formula; space group; case; theory; work function [eV]
Li-Al compound Li9Al4; C2/m, No. 12; (0 0 1) facet, 15.5 Å thick layer; r2SCAN+D3(BJ); 2.9
Ni-In compound Ni2In3; P-3m1, No. 164; (0001) facet, 10.5 Å thick layer; GGA-PBEsol; 4.2
NbSnS4; P2/m; sheet, 1 layer; PBE+D3(BJ); 5.7
(1 0 0)-oriented Nb2CN surface; Imm2, No. 44; 4.5 Å thick layer; GGA-PBEsol; 4.0
HfCoNiSi2; I-4m2; (100) surface, 7.4 Å film; RPBE; 4.1
HfMoP (hafnium molybdenum phosphide); P-62m, No. 189; (10-10) facet, 6.0 Å thick layer; GGA-PBE; 4.0
HfPtSi; Pnma; (010) surface, 5.8 Å film; GGA-PBEsol; 4.6
Ru2P; Fm-3m; (111) surface, 12.7 Å film; r2SCAN+rVV10; 4.8